Relaxed structures from a DFT study of one Pt atom on free-standing pristine monolayer 1H-WSe2, at 6% biaxial tension

They can include metastable forms and reference structures, such as a clean host or a free molecule. Learned potentials proposed many of the starting structures, and made any amorphous part.

A slab (1 Pt, 54 Se and 27 W atoms), relaxed in r2SCAN+rVV10:
82
Lattice="15.7371 9.0858 0 -15.7371 9.0858 0 0 0 17" pbc="T T F"
Se -3.502 4.038 6.336
Se 0.003 4.039 6.336
Se 3.498 4.036 6.33
Se 6.996 4.04 6.328
Se -12.238 7.07 6.336
Se -8.742 7.065 6.323
Se -5.247 7.069 6.323
Se -1.75 7.064 6.329
Se 1.747 7.069 6.323
Se 5.242 7.066 6.323
Se 8.739 7.07 6.336
Se -10.493 10.098 6.33
Se -6.997 10.094 6.323
Se -3.495 10.094 6.331
Se -0.004 10.095 6.331
Se 3.498 10.095 6.323
Se 6.994 10.099 6.331
Se -5.245 13.12 6.336
Se 1.746 13.121 6.336
Se 5.242 13.126 6.329
Se 8.74 13.122 6.331
Se 1.751 1.012 6.351
Se 12.261 7.079 6.417
Se 10.487 10.097 6.352
Se 13.988 10.07 6.417
Se -1.75 13.12 6.352
Se -0.023 16.165 6.417
W 3.504 2.024 7.942
W -8.744 5.05 7.928
W 5.245 5.05 7.927
W 8.738 5.045 7.936
W -5.252 5.058 7.93
W -1.75 5.052 7.936
W 1.753 5.058 7.929
W -10.481 8.076 7.929
W -6.995 8.076 7.924
W -3.5 8.075 7.928
W 0 8.075 7.928
W 3.496 8.076 7.924
W 6.982 8.076 7.929
W -8.742 11.104 7.928
W -5.253 11.095 7.93
W -1.75 11.096 7.943
W 1.754 11.095 7.93
W 5.243 11.104 7.928
W 8.734 11.109 7.943
W 3.5 14.131 7.936
W -3.528 2.046 7.96
W 0.029 2.046 7.959
W -13.951 8.089 7.959
W 10.452 8.089 7.96
W 13.988 8.076 8.034
W -3.507 14.094 7.96
W 0.007 14.094 7.96
Se -7.001 4.048 9.534
Se 3.502 4.048 9.533
Se 6.989 4.036 9.531
Se -3.513 4.072 9.544
Se 0.015 4.072 9.543
Se -12.204 7.063 9.543
Se -8.736 7.067 9.529
Se -5.251 7.073 9.53
Se -1.749 7.071 9.531
Se 1.752 7.073 9.529
Se 5.237 7.067 9.529
Se 8.704 7.063 9.543
Se -10.481 10.096 9.533
Se -6.999 10.089 9.529
Se -3.504 10.085 9.534
Se 0.005 10.086 9.534
Se 3.5 10.089 9.529
Se 6.982 10.095 9.534
Se -5.269 13.094 9.544
Se 1.769 13.094 9.544
Se 5.249 13.122 9.531
Se 1.769 1.022 9.557
Se -1.749 1.194 9.632
Se 12.079 6.974 9.632
Se 10.47 10.107 9.558
Se -1.75 13.1 9.558
Se 0.158 16.062 9.631
Pt 13.986 8.077 10.677

A slab (1 Pt, 54 Se and 27 W atoms), relaxed in r2SCAN+rVV10:
82
Lattice="15.7371 9.0858 0 -15.7371 9.0858 0 0 0 17" pbc="T T F"
Se -3.507 4.059 5.846
Se 0.008 4.058 5.845
Se -13.967 10.092 5.845
Se 10.468 10.092 5.846
Se -3.511 16.136 5.847
Se 0.013 16.135 5.846
Se -1.749 1.01 5.889
Se -6.999 4.04 5.865
Se 3.501 4.04 5.863
Se 6.996 4.039 5.862
Se -12.241 7.067 5.867
Se -8.745 7.067 5.863
Se -5.25 7.073 5.861
Se -1.75 7.066 5.867
Se 1.75 7.073 5.86
Se 5.247 7.067 5.862
Se 8.743 7.068 5.868
Se -10.485 10.094 5.86
Se -6.995 10.096 5.865
Se -3.498 10.095 5.863
Se -0.001 10.094 5.863
Se 3.496 10.095 5.865
Se 6.986 10.094 5.862
Se -5.25 13.119 5.862
Se -1.749 13.12 5.865
Se 1.752 13.118 5.861
Se 5.243 13.124 5.863
W -3.549 2.049 7.44
W 0.05 2.048 7.44
W -1.749 17.104 7.44
W -1.749 5.039 7.461
W 5.249 5.05 7.464
W -8.749 5.05 7.464
W -5.245 5.056 7.461
W 1.746 5.055 7.459
W -13.996 8.081 7.461
W -10.49 8.079 7.464
W -6.997 8.076 7.465
W -3.501 8.078 7.465
W 0.002 8.077 7.465
W 3.498 8.075 7.465
W 6.991 8.078 7.465
W 10.498 8.081 7.463
W -12.234 11.099 7.459
W -8.743 11.107 7.465
W -5.245 11.105 7.466
W -1.749 11.1 7.465
W 1.746 11.104 7.465
W 5.245 11.106 7.465
W 8.736 11.099 7.461
W -6.994 14.13 7.465
W -3.506 14.132 7.462
W 0.008 14.132 7.461
W 3.496 14.13 7.465
Se -1.749 1.01 8.961
Se 1.751 1.016 9.063
Se -6.996 4.038 9.06
Se -3.505 4.036 9.064
Se 0.007 4.037 9.063
Se 3.497 4.038 9.059
Se 6.994 4.039 9.067
Se -12.246 7.07 9.061
Se -8.745 7.067 9.067
Se -5.248 7.069 9.067
Se -1.75 7.061 9.061
Se 1.749 7.068 9.066
Se 5.246 7.066 9.067
Se 8.747 7.07 9.062
Se -10.49 10.096 9.066
Se -6.995 10.096 9.066
Se -3.497 10.095 9.068
Se -0.001 10.094 9.067
Se 3.496 10.094 9.066
Se 6.991 10.095 9.067
Se 10.489 10.103 9.065
Se -5.247 13.123 9.068
Se -1.749 13.124 9.061
Se 1.749 13.122 9.067
Se 5.244 13.125 9.068
Se -3.492 16.149 9.065
Se -0.005 16.148 9.064
Pt 13.983 10.095 11.155

A slab (1 Pt, 54 Se and 27 W atoms), relaxed in r2SCAN+rVV10:
82
Lattice="15.7371 9.0858 0 -15.7371 9.0858 0 0 0 17" pbc="T T F"
Se 12.091 6.983 6.669
Se -6.984 4.034 6.769
Se 3.48 4.021 6.824
Se 6.968 4.024 6.771
Se -3.495 4.072 6.816
Se -0.002 4.089 6.828
Se -12.194 7.039 6.826
Se -8.729 7.063 6.777
Se -5.243 7.088 6.754
Se -1.747 7.095 6.777
Se 1.749 7.079 6.779
Se 5.233 7.054 6.758
Se 8.702 7.054 6.763
Se -10.514 10.09 6.823
Se -7.01 10.094 6.759
Se -3.501 10.107 6.759
Se 0 10.108 6.772
Se 3.514 10.087 6.754
Se 6.998 10.087 6.756
Se 10.495 10.11 6.806
Se -5.275 13.098 6.766
Se -1.732 13.126 6.812
Se 1.778 13.111 6.819
Se 5.27 13.111 6.776
Se 1.717 0.99 7.046
Se -1.79 1.053 7.009
Se 0.012 16.099 7.019
W -8.717 5.036 8.373
W 8.711 5.031 8.365
W -5.261 5.094 8.373
W -1.74 5.122 8.417
W 1.745 5.099 8.417
W 5.243 5.058 8.385
W 13.67 7.909 8.415
W -10.446 8.048 8.415
W 10.448 8.041 8.375
W -6.98 8.085 8.364
W -3.505 8.103 8.365
W 0.001 8.105 8.376
W 3.509 8.084 8.364
W 6.968 8.073 8.361
W -8.735 11.099 8.385
W -5.261 11.087 8.363
W -1.765 11.098 8.38
W 1.78 11.069 8.375
W 5.263 11.084 8.363
W 8.726 11.096 8.376
W -3.548 14.121 8.379
W 3.568 14.104 8.417
W 3.542 2.045 8.471
W -3.583 2.109 8.469
W 0.038 14.016 8.476
W -0.015 2.273 8.617
W 1.967 17.02 8.618
Pt -0.276 18.005 9.557
Se -6.988 4.037 9.975
Se 6.989 4.036 9.981
Se 3.522 4.097 10.022
Se -3.55 4.168 10.013
Se -8.678 7.049 9.984
Se 8.688 7.05 9.964
Se 12.059 6.969 10.043
Se -5.247 7.102 9.973
Se -1.76 7.144 9.988
Se 1.764 7.13 9.985
Se 5.241 7.075 9.975
Se -10.427 10.087 10.021
Se -6.989 10.088 9.976
Se -3.515 10.1 9.975
Se 0.002 10.102 9.977
Se 3.527 10.076 9.973
Se 6.987 10.078 9.973
Se 10.427 10.082 10.001
Se 1.84 13.012 10.016
Se -5.288 13.09 9.966
Se -1.791 13.08 10.006
Se 5.309 13.075 9.987
Se 0.013 4.28 10.114
Se -12.017 6.957 10.114
Se 1.925 1.112 10.221
Se -1.906 1.511 10.32
Se 0.377 15.764 10.331

A slab (1 Pt, 54 Se and 27 W atoms), relaxed in r2SCAN+rVV10:
82
Lattice="15.7371 9.0858 0 -15.7371 9.0858 0 0 0 17" pbc="T T F"
Se 0.017 4.206 6.645
Se 3.525 4.06 6.735
Se -8.723 7.057 6.747
Se -5.227 7.054 6.738
Se -1.75 7.086 6.748
Se 1.762 7.136 6.71
Se 5.242 7.09 6.703
Se 8.716 7.057 6.731
Se -6.973 10.073 6.716
Se -3.487 10.097 6.727
Se 0 10.13 6.736
Se 3.491 10.135 6.719
Se 6.977 10.105 6.716
Se -8.74 13.119 6.713
Se -5.256 13.104 6.733
Se -6.976 4.042 6.751
Se -3.487 4.003 6.807
Se 12.179 7.035 6.784
Se -12.215 7.062 6.8
Se -10.453 10.083 6.76
Se 10.468 10.079 6.796
Se -1.742 13.143 6.786
Se 5.251 13.139 6.751
Se 1.739 13.164 6.791
Se -13.889 10.096 6.906
Se -1.767 1.039 7.033
Se -0.025 16.2 7.013
W -8.722 5.044 8.349
W 1.768 5.132 8.317
W 5.262 5.081 8.315
W -6.968 8.068 8.336
W -3.499 8.091 8.339
W 0.011 8.116 8.33
W 3.51 8.117 8.313
W 6.967 8.084 8.318
W -8.695 11.101 8.325
W -5.245 11.081 8.326
W 1.756 11.116 8.349
W 5.243 11.108 8.329
W 8.69 11.101 8.345
W -7.018 14.117 8.325
W 0.181 2.36 8.375
W -5.231 5.059 8.365
W -1.711 5.082 8.365
W -10.442 8.05 8.378
W 10.42 8.022 8.381
W -1.759 11.1 8.35
W -12.124 11.159 8.389
W -3.551 14.099 8.373
W -0.01 14.09 8.436
W 3.533 14.131 8.388
W 12.115 11.109 8.472
W 13.724 7.943 8.59
W -13.797 7.997 8.576
Pt -0.092 0.335 9.55
Se 6.991 4.039 9.924
Se 3.538 4.124 9.935
Se 8.657 7.033 9.944
Se -1.74 7.114 9.939
Se 1.777 7.136 9.923
Se 5.237 7.09 9.921
Se -6.969 10.082 9.935
Se -3.505 10.092 9.944
Se 0.003 10.107 9.946
Se 3.506 10.107 9.936
Se 6.954 10.087 9.937
Se -5.3 13.071 9.94
Se -6.992 4.037 9.952
Se -3.497 4.08 9.993
Se 0.065 4.237 10
Se -8.683 7.053 9.957
Se -5.231 7.08 9.952
Se -10.374 10.102 9.958
Se 10.324 10.059 9.991
Se -1.794 13.073 9.985
Se 1.78 13.086 9.989
Se 5.284 13.097 9.956
Se -12.065 6.974 10.075
Se -3.729 15.988 10.079
Se -13.545 10.09 10.221
Se -0.006 15.958 10.188
Se 13.388 9.878 10.355

A slab (1 Pt, 54 Se and 27 W atoms), relaxed in r2SCAN+rVV10:
82
Lattice="15.7371 9.0858 0 -15.7371 9.0858 0 0 0 17" pbc="T T F"
Se -1.744 7.373 6.812
Se 10.357 9.968 6.825
Se -6.908 4.007 6.899
Se -3.353 3.997 6.947
Se 3.471 4.036 6.916
Se -0.046 4.36 6.884
Se -8.661 7.011 6.904
Se -5.199 7.049 6.895
Se 8.694 6.997 6.898
Se 5.231 7.056 6.901
Se 1.767 7.207 6.89
Se 13.819 9.936 6.878
Se -10.397 10.016 6.873
Se -6.968 10.057 6.889
Se 3.534 10.13 6.885
Se 6.993 10.059 6.898
Se -3.513 10.163 6.895
Se 0.037 10.209 6.89
Se -8.775 13.075 6.905
Se -5.299 13.086 6.884
Se -1.762 13.125 6.9
Se 1.816 13.13 6.902
Se 5.341 13.077 6.886
Se -3.588 16.031 6.868
Se 0.021 16.049 6.91
Se 3.649 16.029 6.856
Se -13.809 9.939 6.967
Pt 0.047 0.824 8.5
W -1.399 2.954 8.5
W -5.17 5.037 8.5
W 5.22 5.033 8.5
W 1.778 5.228 8.5
W -1.701 5.548 8.5
W -10.415 8.002 8.5
W -6.931 8.049 8.5
W 6.976 8.039 8.5
W 10.44 7.999 8.5
W 3.516 8.145 8.5
W -3.495 8.164 8.5
W 0.004 8.232 8.5
W 11.97 10.896 8.5
W -8.707 11.038 8.5
W -12.045 11.074 8.5
W -5.269 11.106 8.5
W -1.744 11.147 8.5
W 1.805 11.144 8.5
W 5.28 11.092 8.5
W 8.75 11.055 8.5
W -7.032 14.076 8.5
W -3.565 14.077 8.5
W 0.023 14.087 8.5
W 3.62 14.082 8.5
W 7.079 14.074 8.5
W -1.881 16.947 8.5
W 1.95 16.918 8.5
Se -13.809 9.939 10.033
Se -6.908 4.007 10.101
Se -3.353 3.997 10.054
Se 3.471 4.036 10.084
Se -0.046 4.36 10.117
Se -8.661 7.011 10.096
Se -5.199 7.049 10.105
Se 8.694 6.997 10.102
Se 5.231 7.056 10.099
Se 1.768 7.207 10.11
Se 13.819 9.936 10.122
Se -10.397 10.016 10.127
Se -6.968 10.057 10.111
Se 3.534 10.13 10.115
Se 6.993 10.059 10.102
Se -3.513 10.163 10.105
Se 0.037 10.209 10.11
Se -8.775 13.075 10.095
Se -5.299 13.086 10.116
Se -1.762 13.125 10.1
Se 1.816 13.13 10.098
Se 5.341 13.077 10.114
Se -3.588 16.031 10.132
Se 0.021 16.049 10.09
Se 3.649 16.029 10.144
Se -1.744 7.373 10.188
Se 10.357 9.968 10.176

A slab (1 Pt, 54 Se and 27 W atoms), relaxed in r2SCAN+rVV10:
82
Lattice="15.7371 9.0858 0 -15.7371 9.0858 0 0 0 17" pbc="T T F"
Se -1.753 1.346 6.579
Se -3.489 4.312 6.6
Se 8.509 6.923 6.6
Se 11.946 6.902 6.579
Se 10.579 10.045 6.647
Se -6.95 4.023 6.702
Se 3.457 3.994 6.744
Se 0.029 4.197 6.687
Se -8.708 7.031 6.74
Se 5.189 7.025 6.72
Se -5.237 7.137 6.72
Se 1.757 7.12 6.725
Se -1.718 7.193 6.718
Se -7.036 10.061 6.725
Se 3.545 10.083 6.74
Se 7.03 10.065 6.702
Se -3.479 10.152 6.744
Se -8.837 13.035 6.718
Se -5.369 13.02 6.687
Se -10.532 10.043 6.759
Se 0.025 10.157 6.759
Se 1.839 13.095 6.835
Se 5.316 13.083 6.752
Se 3.567 16.089 6.835
Se -14.015 9.975 6.858
Se -1.658 13.207 6.858
Se 0.161 16.059 6.974
W 12.568 8.896 8.101
W -3.426 2.415 8.218
W 10.184 7.816 8.218
W 0.037 2.228 8.297
W -8.665 5.006 8.337
W 5.196 5.003 8.329
W -5.22 5.107 8.304
W 1.753 5.113 8.331
W -1.743 5.18 8.302
W 6.956 8.024 8.304
W -6.988 8.074 8.335
W -3.483 8.141 8.33
W 0.03 8.139 8.341
W 3.502 8.072 8.335
W -8.782 11.047 8.341
W -5.3 11.069 8.331
W 5.32 11.059 8.337
W 8.811 11.065 8.268
W -3.66 13.997 8.297
W -7.106 14.063 8.302
W -10.415 8.034 8.374
W -12.257 11.074 8.376
W -1.731 11.135 8.376
W 1.823 11.06 8.374
W 3.631 14.056 8.411
W 0.2 14.085 8.551
W 1.891 17.013 8.551
Pt -1.102 16.791 8.917
Se -1.708 1.143 9.834
Se 10.671 9.992 9.75
Se -3.594 16.05 9.833
Se 3.463 4.035 9.945
Se -0.002 4.177 9.935
Se 5.22 7.031 9.925
Se -5.227 7.106 9.925
Se 1.76 7.107 9.947
Se -1.73 7.159 9.931
Se -7.023 10.065 9.947
Se -3.511 10.126 9.946
Se 7.091 10.053 9.903
Se -8.813 13.062 9.931
Se -5.367 13.056 9.935
Se 8.828 13.061 9.904
Se 1.718 1.026 9.976
Se -3.467 4.227 9.955
Se 8.594 6.946 9.954
Se -12.003 6.974 10.04
Se -8.661 7.017 9.955
Se 3.582 10.05 9.955
Se -10.499 10.065 9.968
Se 0.022 10.117 9.968
Se 1.947 12.966 10.04
Se 5.386 13.043 9.972
Se -1.779 13.143 9.976
Se 0.588 15.813 10.421

A slab (1 Pt, 54 Se and 27 W atoms), relaxed in r2SCAN+rVV10:
82
Lattice="15.7371 9.0858 0 -15.7371 9.0858 0 0 0 17" pbc="T T F"
Pt -1.345 16.946 6.466
Se 0.597 15.805 6.89
Se 1.753 1.035 7.219
Se -1.821 1.223 7.223
Se -12.064 7.039 7.242
Se 12.023 7.026 7.226
Se 1.86 12.983 7.242
Se -1.769 13.107 7.218
Se -6.994 4.048 7.324
Se 6.98 4.038 7.304
Se -3.536 4.097 7.31
Se -0.006 4.087 7.288
Se 3.495 4.051 7.288
Se -8.695 7.061 7.308
Se -5.247 7.084 7.318
Se -1.756 7.078 7.303
Se 1.747 7.072 7.304
Se 5.23 7.059 7.318
Se 8.673 7.07 7.31
Se -10.47 10.096 7.292
Se -7 10.094 7.304
Se -3.51 10.09 7.287
Se 0.01 10.076 7.292
Se 3.526 10.056 7.309
Se 6.986 10.089 7.324
Se 10.443 10.122 7.324
Se -5.29 13.106 7.288
Se 5.294 13.096 7.304
W -13.868 8.069 8.745
W 0.066 14.031 8.744
W -0.007 2.039 8.842
W 13.731 8.226 8.82
W -3.517 14.13 8.842
W 3.487 2.018 8.862
W -3.547 2.092 8.911
W 5.233 5.037 8.909
W -8.727 5.053 8.922
W -5.258 5.077 8.928
W -1.766 5.07 8.907
W 1.748 5.056 8.897
W 8.715 5.051 8.907
W -10.437 8.07 8.898
W -6.987 8.089 8.92
W -3.495 8.092 8.908
W -0.004 8.074 8.905
W 3.49 8.063 8.921
W 6.963 8.072 8.929
W 10.403 8.081 8.912
W -8.743 11.109 8.905
W -5.253 11.101 8.897
W -1.753 11.114 8.861
W 1.781 11.059 8.899
W 5.249 11.088 8.922
W 8.718 11.119 8.929
W 3.535 14.111 8.868
Se -0.074 16.195 10.155
Se -14 10.044 10.414
Se 1.756 13.121 10.448
Se -1.711 13.159 10.414
Se 3.503 16.147 10.448
Se -1.778 1.072 10.474
Se -0.001 4.027 10.48
Se 3.48 4.014 10.493
Se 6.982 4.032 10.512
Se -6.999 4.051 10.533
Se -3.512 4.082 10.528
Se 5.223 7.045 10.525
Se -8.725 7.072 10.526
Se -5.239 7.097 10.525
Se -1.75 7.079 10.512
Se 1.734 7.059 10.514
Se 8.697 7.057 10.529
Se 12.172 7.061 10.475
Se -10.506 10.102 10.487
Se -6.995 10.111 10.513
Se -3.485 10.122 10.493
Se -0.013 10.104 10.488
Se 3.501 10.077 10.527
Se 6.98 10.093 10.534
Se 10.461 10.112 10.518
Se -5.237 13.131 10.48
Se 5.246 13.123 10.506

A slab (1 Pt, 54 Se and 27 W atoms), relaxed in r2SCAN+rVV10:
82
Lattice="15.7371 9.0858 0 -15.7371 9.0858 0 0 0 17" pbc="T T F"
Se -12.093 6.999 6.646
Se -6.971 4.023 6.739
Se 6.985 4.045 6.716
Se -8.683 7.046 6.712
Se -5.221 7.044 6.721
Se 1.744 7.09 6.749
Se 5.231 7.098 6.719
Se 8.714 7.07 6.736
Se -10.466 10.11 6.739
Se -6.983 10.083 6.706
Se -3.504 10.078 6.718
Se 3.489 10.12 6.74
Se 6.994 10.105 6.729
Se -5.274 13.108 6.733
Se 5.256 13.115 6.75
Se -3.474 4.012 6.793
Se 0.003 4.065 6.802
Se 3.499 4.079 6.764
Se 12.176 7.032 6.785
Se -1.739 7.066 6.753
Se 0.006 10.11 6.752
Se 10.505 10.094 6.787
Se -1.781 13.114 6.797
Se 1.717 13.151 6.808
Se 1.793 1.095 6.91
Se 14.011 10.052 7.014
Se 0.009 16.123 7.033
W -8.709 5.039 8.332
W 8.71 5.037 8.327
W 5.26 5.093 8.328
W -10.416 8.052 8.32
W -6.959 8.069 8.316
W -3.502 8.075 8.331
W 3.497 8.105 8.338
W 6.968 8.091 8.328
W -8.713 11.104 8.318
W -5.26 11.079 8.32
W -1.784 11.063 8.347
W 5.252 11.098 8.34
W 3.596 2.094 8.392
W -5.239 5.051 8.351
W -1.739 5.082 8.39
W 1.744 5.106 8.381
W 10.43 8.049 8.375
W -13.611 8.058 8.377
W 0.001 8.099 8.351
W 1.759 11.114 8.366
W 8.727 11.1 8.352
W 12.191 11.12 8.438
W -3.585 14.101 8.382
W 3.539 14.151 8.366
W -0.064 14.024 8.472
W 0.02 2.228 8.579
W -2.002 17.002 8.591
Pt 0.238 17.929 9.549
Se -6.989 4.037 9.948
Se 6.987 4.037 9.927
Se 8.664 7.049 9.942
Se -8.675 7.058 9.926
Se -5.238 7.071 9.938
Se 5.241 7.097 9.937
Se -10.404 10.089 9.938
Se -6.985 10.078 9.924
Se -3.531 10.067 9.939
Se 6.981 10.092 9.946
Se -5.323 13.068 9.946
Se 5.284 13.109 9.94
Se -3.52 4.087 9.991
Se 3.555 4.139 9.961
Se -12.042 7.024 10.002
Se -1.759 7.116 9.957
Se 1.76 7.128 9.96
Se -0.006 10.1 9.954
Se 3.509 10.104 9.953
Se 10.419 10.084 9.986
Se -1.869 13 9.992
Se 1.778 13.105 9.994
Se 0 4.239 10.077
Se 11.977 6.95 10.08
Se 1.957 1.401 10.225
Se 13.81 10.188 10.189
Se -0.491 15.744 10.354

A slab (54 Se and 27 W atoms), relaxed in r2SCAN+rVV10:
81
Lattice="15.7371 9.0858 0 -15.7371 9.0858 0 0 0 17" pbc="T T F"
Se -1.731 7.294 6.82
Se 10.305 9.967 6.82
Se -6.925 4.002 6.901
Se -3.348 3.953 6.948
Se 3.466 3.979 6.928
Se -0.019 4.251 6.887
Se -8.649 7.013 6.895
Se -5.18 7.026 6.901
Se 5.217 7.035 6.898
Se 8.675 6.994 6.895
Se 1.762 7.174 6.887
Se -13.729 9.945 6.873
Se -10.357 10.021 6.887
Se 13.796 10.005 6.887
Se -6.936 10.054 6.891
Se -3.481 10.149 6.897
Se 3.507 10.127 6.891
Se 6.956 10.055 6.897
Se 0.029 10.191 6.895
Se -8.763 13.078 6.897
Se -5.268 13.099 6.891
Se 5.311 13.094 6.891
Se -1.736 13.165 6.898
Se 1.779 13.164 6.897
Se -3.584 16.087 6.886
Se 3.629 16.073 6.887
Se 0.035 16.209 6.928
W -1.407 2.832 8.5
W -5.163 5 8.5
W 5.225 5.01 8.5
W 1.77 5.194 8.5
W -1.684 5.439 8.5
W -13.81 8.018 8.5
W -10.381 8.013 8.5
W -6.917 8.038 8.5
W 6.953 8.031 8.5
W 10.398 8.016 8.5
W -3.468 8.133 8.5
W 3.506 8.119 8.5
W 0.006 8.188 8.5
W 11.935 10.854 8.5
W -12.101 10.98 8.5
W -8.668 11.056 8.5
W -5.235 11.104 8.5
W 5.252 11.096 8.5
W 8.709 11.051 8.5
W -1.73 11.164 8.5
W 1.78 11.159 8.5
W -7.026 14.078 8.5
W -3.53 14.104 8.5
W 3.577 14.092 8.5
W 7.066 14.085 8.5
W 0.022 14.17 8.5
W -1.866 17.069 8.5
Se -6.926 4.002 10.099
Se -3.348 3.953 10.052
Se 3.466 3.979 10.072
Se -0.019 4.251 10.113
Se -8.649 7.012 10.104
Se -5.18 7.026 10.099
Se 5.217 7.035 10.102
Se 8.675 6.994 10.105
Se 1.762 7.174 10.113
Se -13.729 9.945 10.127
Se -10.357 10.021 10.113
Se 13.796 10.005 10.113
Se -6.936 10.054 10.109
Se -3.481 10.149 10.103
Se 3.507 10.127 10.109
Se 6.956 10.055 10.103
Se 0.029 10.191 10.105
Se -8.763 13.078 10.102
Se -5.268 13.099 10.109
Se 5.311 13.094 10.109
Se -1.736 13.165 10.102
Se 1.779 13.164 10.103
Se -3.584 16.087 10.114
Se 3.629 16.073 10.113
Se 0.035 16.209 10.072
Se -1.731 7.294 10.18
Se 10.305 9.967 10.18
